Calculated properties

- the reaction AlH2Cl* → AlHCl* + H* on Al-terminated Al3Ta(110): rev-vdW-DF2 (remark: this method puts whole depositions too far uphill) reaction energy (each species adsorbed separately) 0.70 eV